Calculations on a substitutional Sc impurity at the La site (Sc$_\text{La}$) in A-La$_{2}$O$_{3}$ (lowest-energy structure taken separately for each charge) with HSE (remark: the supercell may bias an open shell's anisotropy; not checked against measurements) yield a thermodynamic transition level ε(+1/0) relative to the valence band maximum at a hydrostatic volumetric strain of -1.5% of 0.541 eV, a thermodynamic transition level ε(+1/0) relative to the valence band maximum at a hydrostatic volumetric strain of +1.5% of 0.599 eV, a (+1/0) charge transition level above the VBM at -2% biaxial strain in the (001) plane of 0.443 eV, a (+1/0) charge transition level above the VBM at +2% biaxial strain in the (001) plane of 0.588 eV, a defect level E(+1/0) − E$_{v}$ in the most stable orientation, uniaxially stressed along [100] to -1% strain of 0.531 eV and a defect level E(+1/0) − E$_{v}$ in the most stable orientation, uniaxially stressed along [100] to +1% strain of 0.569 eV.
Calculations on B on Si's site next to P on Si's site in β-Si3N4 (P63/m) (in its lowest form at each charge) with HSE (remark: the pair may not be bound; its two charges lie on unlike sites or axes; not checked against measurements) yield a thermodynamic transition level ε(0/-2) relative to the valence band maximum at a hydrostatic volumetric strain of -1.5% of 4.489 eV, a thermodynamic transition level ε(0/-2) relative to the valence band maximum at a hydrostatic volumetric strain of +1.5% of 4.355 eV, a (0/-2) charge transition level above the VBM at -2% biaxial strain in the (001) plane of 4.636 eV, a (0/-2) charge transition level above the VBM at +2% biaxial strain in the (001) plane of 4.154 eV, a defect level E(0/-2) − E$_{v}$ in the most stable orientation, uniaxially stressed along [100] to -1% strain of 4.450 eV and a defect level E(0/-2) − E$_{v}$ in the most stable orientation, uniaxially stressed along [100] to +1% strain of 4.375 eV.
Calculations on a substitutional Hg impurity at the Hf site (Hg$_\text{Hf}$) in baddeleyite-type HfO$_{2}$ (lowest-energy structure taken separately for each charge) with HSE (remark: the supercell may bias an open shell's anisotropy; not checked against measurements) yield a thermodynamic transition level ε(0/-1) relative to the valence band maximum at a hydrostatic volumetric strain of -1.5% of 1.356 eV, a (0/-1) charge transition level above the VBM at -2% biaxial strain in the (001) plane of 1.335 eV, an ε(0/-1) − E$_{VBM}$ under [100] uniaxial stress at -1% strain of 1.378 eV and an ε(0/-1) − E$_{VBM}$ under [100] uniaxial stress at +1% strain of 1.376 eV.
With HSE, we obtain for the B-B pair (B$_\text{C}$–B$_\text{C}$) in 3C-SiC (lowest-energy structure taken separately for each charge) (remark: not checked against measurements) a thermodynamic transition level ε(0/-1) relative to the valence band maximum at a hydrostatic volumetric strain of -1.5% of 1.224 eV, a thermodynamic transition level ε(0/-1) relative to the valence band maximum at a hydrostatic volumetric strain of +1.5% of 1.163 eV, a charge transition level ε(0/-1) relative to the VBM at -2% biaxial strain in the (001) plane, most favorable defect orientation of 1.379 eV, a charge transition level ε(0/-1) relative to the VBM at +2% biaxial strain in the (001) plane, most favorable defect orientation of 1.079 eV, a defect level E(0/-1) − E$_{v}$ in the most stable orientation, uniaxially stressed along [110] to -1% strain of 1.269 eV and a defect level E(0/-1) − E$_{v}$ in the most stable orientation, uniaxially stressed along [110] to +1% strain of 1.162 eV.
Calculations on Y on Al's site next to a vacancy of Al in wurtzite AlN (P63mc) (in its lowest form at each charge) with HSE (remark: its two charges lie on unlike sites or axes; not checked against measurements) yield a thermodynamic transition level ε(-1/-2) relative to the valence band maximum at a hydrostatic volumetric strain of -1.5% of 2.278 eV, a thermodynamic transition level ε(-1/-2) relative to the valence band maximum at a hydrostatic volumetric strain of +1.5% of 2.315 eV, a (-1/-2) charge transition level above the VBM at -2% biaxial strain in the (001) plane of 2.283 eV, a (-1/-2) charge transition level above the VBM at +2% biaxial strain in the (001) plane of 2.194 eV, a defect level E(-1/-2) − E$_{v}$ in the most stable orientation, uniaxially stressed along [100] to -1% strain of 2.326 eV and a defect level E(-1/-2) − E$_{v}$ in the most stable orientation, uniaxially stressed along [100] to +1% strain of 2.292 eV.
With HSE, we obtain for F on O's site next to interstitial F in α-quartz SiO2 (P3221) (in its lowest form at each charge) (remark: the pair may not be bound; not checked against measurements) a thermodynamic transition level ε(0/-2) relative to the valence band maximum at a hydrostatic volumetric strain of -1.5% of 7.088 eV, a thermodynamic transition level ε(0/-2) relative to the valence band maximum at a hydrostatic volumetric strain of +1.5% of 7.113 eV, a (0/-2) charge transition level above the VBM at -2% biaxial strain in the (001) plane of 7.060 eV, a (0/-2) charge transition level above the VBM at +2% biaxial strain in the (001) plane of 7.129 eV, a defect level E(0/-2) − E$_{v}$ in the most stable orientation, uniaxially stressed along [100] to -1% strain of 7.105 eV and a defect level E(0/-2) − E$_{v}$ in the most stable orientation, uniaxially stressed along [100] to +1% strain of 7.108 eV.
Calculations on a Zn interstitial defect (Zn$_\text{i}$) in diamond cubic Si (Fd$\bar{3}$m, No. 227) (lowest-energy structure taken separately for each charge) with HSE yield a thermodynamic transition level ε(+2/+1) relative to the valence band maximum at a hydrostatic volumetric strain of -1.5% of 0.308 eV, a thermodynamic transition level ε(+2/+1) relative to the valence band maximum at a hydrostatic volumetric strain of +1.5% of 0.310 eV, a (+2/+1) charge transition level above the VBM at -2% biaxial strain in the (001) plane of 0.198 eV, a (+2/+1) charge transition level above the VBM at +2% biaxial strain in the (001) plane of 0.128 eV, an ε(+2/+1) − E$_{VBM}$ under [110] uniaxial stress at -1% strain of 0.233 eV and an ε(+2/+1) − E$_{VBM}$ under [110] uniaxial stress at +1% strain of 0.268 eV.
With HSE, we obtain for Re on a lattice site (Re$_\text{C}$) in diamond (C) (lowest-energy structure taken separately for each charge) a thermodynamic transition level ε(+1/0) relative to the valence band maximum at a hydrostatic volumetric strain of -1.5% of 1.535 eV, a thermodynamic transition level ε(+1/0) relative to the valence band maximum at a hydrostatic volumetric strain of +1.5% of 1.534 eV, a charge transition level ε(+1/0) relative to the VBM at -2% biaxial strain in the (001) plane, most favorable defect orientation of 1.281 eV, a charge transition level ε(+1/0) relative to the VBM at +2% biaxial strain in the (001) plane, most favorable defect orientation of 1.210 eV, a defect level E(+1/0) − E$_{v}$ in the most stable orientation, uniaxially stressed along [110] to -1% strain of 1.456 eV and a defect level E(+1/0) − E$_{v}$ in the most stable orientation, uniaxially stressed along [110] to +1% strain of 1.459 eV.
With HSE, we obtain for the O-vacancy pair (O$_\text{N}$–V$_\text{Si}$) in N2 O1 Si2 (Cmc2$_{1}$, No. 36) (lowest-energy structure taken separately for each charge) (remark: the supercell may bias an open shell's anisotropy; not checked against measurements) a thermodynamic transition level ε(0/-1) relative to the valence band maximum at a hydrostatic volumetric strain of -1.5% of 2.003 eV, a thermodynamic transition level ε(0/-1) relative to the valence band maximum at a hydrostatic volumetric strain of +1.5% of 1.956 eV, a (0/-1) charge transition level above the VBM at -2% biaxial strain in the (001) plane of 2.148 eV, an ε(0/-1) − E$_{VBM}$ under [100] uniaxial stress at -1% strain of 2.056 eV and an ε(0/-1) − E$_{VBM}$ under [100] uniaxial stress at +1% strain of 1.893 eV.
Calculations on a substitutional Os impurity at the Ga site (Os$_\text{Ga}$) in Ga1 In1 O4 Zn1 (P2/m, No. 10) (cation-ordered phase, lowest-total-energy configuration at each defect charge) with HSE (remark: the spin is unsure; the supercell may bias an open shell's anisotropy; not checked against measurements) yield a thermodynamic transition level ε(+2/+1) relative to the valence band maximum at a hydrostatic volumetric strain of -1.5% of 1.922 eV, a thermodynamic transition level ε(+2/+1) relative to the valence band maximum at a hydrostatic volumetric strain of +1.5% of 2.035 eV, a (+2/+1) charge transition level above the VBM at -2% biaxial strain in the (001) plane of 2.016 eV, a (+2/+1) charge transition level above the VBM at +2% biaxial strain in the (001) plane of 1.971 eV, an ε(+2/+1) − E$_{VBM}$ under [100] uniaxial stress at -1% strain of 1.979 eV and an ε(+2/+1) − E$_{VBM}$ under [100] uniaxial stress at +1% strain of 1.980 eV.
With HSE, we obtain for interstitial O in wurtzite GaN (P63mc) (in its lowest form at each charge) (remark: the same atoms are lower as another defect; not checked against measurements) a thermodynamic transition level ε(+1/0) relative to the valence band maximum at a hydrostatic volumetric strain of -1.5% of 1.120 eV, a thermodynamic transition level ε(+1/0) relative to the valence band maximum at a hydrostatic volumetric strain of +1.5% of 1.187 eV, a (+1/0) charge transition level above the VBM at -2% biaxial strain in the (001) plane of 0.761 eV, a (+1/0) charge transition level above the VBM at +2% biaxial strain in the (001) plane of 1.139 eV, a defect level E(+1/0) − E$_{v}$ in the most stable orientation, uniaxially stressed along [100] to -1% strain of 1.071 eV and a defect level E(+1/0) − E$_{v}$ in the most stable orientation, uniaxially stressed along [100] to +1% strain of 1.167 eV.
With HSE, we obtain for the As-vacancy pair (As$_\text{Ga}$–V$_\text{Ga}$) in cubic GaAs (lowest-energy structure taken separately for each charge) a thermodynamic transition level ε(0/-1) relative to the valence band maximum at a hydrostatic volumetric strain of -1.5% of 0.299 eV, a thermodynamic transition level ε(0/-1) relative to the valence band maximum at a hydrostatic volumetric strain of +1.5% of 0.327 eV, a charge transition level ε(0/-1) relative to the VBM at -2% biaxial strain in the (001) plane, most favorable defect orientation of 0.273 eV, a charge transition level ε(0/-1) relative to the VBM at +2% biaxial strain in the (001) plane, most favorable defect orientation of 0.196 eV, a defect level E(0/-1) − E$_{v}$ in the most stable orientation, uniaxially stressed along [110] to -1% strain of 0.274 eV and a defect level E(0/-1) − E$_{v}$ in the most stable orientation, uniaxially stressed along [110] to +1% strain of 0.302 eV.
Calculations on the N-O pair (N$_\text{Ge}$–O$_\text{i}$) in alpha-Ge (lowest-energy structure taken separately for each charge) with HSE yield a thermodynamic transition level ε(0/-1) relative to the valence band maximum at a hydrostatic volumetric strain of -1.5% of 0.334 eV, a thermodynamic transition level ε(0/-1) relative to the valence band maximum at a hydrostatic volumetric strain of +1.5% of 0.351 eV, a charge transition level ε(0/-1) relative to the VBM at -2% biaxial strain in the (001) plane, most favorable defect orientation of 0.246 eV, a charge transition level ε(0/-1) relative to the VBM at +2% biaxial strain in the (001) plane, most favorable defect orientation of 0.180 eV, a defect level E(0/-1) − E$_{v}$ in the most stable orientation, uniaxially stressed along [110] to -1% strain of 0.253 eV and a defect level E(0/-1) − E$_{v}$ in the most stable orientation, uniaxially stressed along [110] to +1% strain of 0.290 eV.
With HSE, we obtain for a substitutional Na impurity at the Ca site (Na$_\text{Ca}$) in cubic CaF$_{2}$ (lowest-energy structure taken separately for each charge) (remark: the supercell may bias an open shell's anisotropy; not checked against measurements) a thermodynamic transition level ε(0/-1) relative to the valence band maximum at a hydrostatic volumetric strain of -1.5% of 1.213 eV, a thermodynamic transition level ε(0/-1) relative to the valence band maximum at a hydrostatic volumetric strain of +1.5% of 1.205 eV, a charge transition level ε(0/-1) relative to the VBM at -2% biaxial strain in the (001) plane, most favorable defect orientation of 1.208 eV, a charge transition level ε(0/-1) relative to the VBM at +2% biaxial strain in the (001) plane, most favorable defect orientation of 1.178 eV, a defect level E(0/-1) − E$_{v}$ in the most stable orientation, uniaxially stressed along [110] to -1% strain of 1.209 eV and a defect level E(0/-1) − E$_{v}$ in the most stable orientation, uniaxially stressed along [110] to +1% strain of 1.205 eV.
With HSE, we obtain for the C-Si pair (C$_\text{O}$–Si$_\text{Ga}$) in β-Ga$_{2}$O$_{3}$ (C2/m, No. 12) (lowest-energy structure taken separately for each charge) (remark: the supercell may bias an open shell's anisotropy; its two charges lie on unlike sites or axes; not checked against measurements) a thermodynamic transition level ε(0/-1) relative to the valence band maximum at a hydrostatic volumetric strain of -1.5% of 3.646 eV, a thermodynamic transition level ε(0/-1) relative to the valence band maximum at a hydrostatic volumetric strain of +1.5% of 3.518 eV, a (0/-1) charge transition level above the VBM at -2% biaxial strain in the (001) plane of 3.604 eV, a (0/-1) charge transition level above the VBM at +2% biaxial strain in the (001) plane of 3.457 eV, an ε(0/-1) − E$_{VBM}$ under [100] uniaxial stress at -1% strain of 3.634 eV and an ε(0/-1) − E$_{VBM}$ under [100] uniaxial stress at +1% strain of 3.527 eV.
With HSE, we obtain for the Cl-H pair (Cl$_\text{O}$–H$_\text{i}$) in baddeleyite (ZrO$_{2}$) (lowest-energy structure taken separately for each charge) (remark: the supercell may bias an open shell's anisotropy; not checked against measurements) a thermodynamic transition level ε(0/-1) relative to the valence band maximum at a hydrostatic volumetric strain of -1.5% of 5.002 eV, a thermodynamic transition level ε(0/-1) relative to the valence band maximum at a hydrostatic volumetric strain of +1.5% of 4.933 eV, a (0/-1) charge transition level above the VBM at -2% biaxial strain in the (001) plane of 5.094 eV, a (0/-1) charge transition level above the VBM at +2% biaxial strain in the (001) plane of 4.889 eV, an ε(0/-1) − E$_{VBM}$ under [100] uniaxial stress at -1% strain of 5.011 eV and an ε(0/-1) − E$_{VBM}$ under [100] uniaxial stress at +1% strain of 4.910 eV.